Computed values

Cu (copper) [Fm-3m, cubic], under (110)[1-10] shear, all other stress components relaxed | r2SCAN | Cu–Cu distance for the most elongated Cu–Cu neighbor pair under 0% shear strain: 2.527 Å | Cu–Cu distance for the most elongated Cu–Cu neighbor pair under 1.4% shear strain: 2.536 Å | Cu–Cu distance for the most elongated Cu–Cu neighbor pair under 3.5% shear strain: 2.551 Å | Cu–Cu distance for the most elongated Cu–Cu neighbor pair under 7% shear strain: 2.579 Å | Cu–Cu distance for the most elongated Cu–Cu neighbor pair under 10.5% shear strain: 2.610 Å | Cu–Cu distance for the most elongated Cu–Cu neighbor pair under 12.2% shear strain: 2.626 Å